r²SCAN gives ZrCoNi4 (space group F-43m) a root mean square Fermi velocity of 3.03 10⁵ m/s, an intraband plasma frequency for a-axis polarisation of 3.43 eV, a plasma frequency along the b axis of 3.43 eV and an unscreened plasma frequency along c of 3.43 eV.
r²SCAN predicts that a (001)-oriented surface of IrSiP (space group Pmn21) (remark: may be polar) has a surface energy γ of 1.9 J m-2.